Computed values

Formula	Space group	Functional	Remark	Mixing energy relative to NiAg₂Cu₅ and PtAg₂Cu₅ in the R3m structure [meV atom⁻¹]
NiPtAg₄Cu₁₀	Pm	HSE06	doubtful: it includes the strain energy of another functional's geometry	-10.16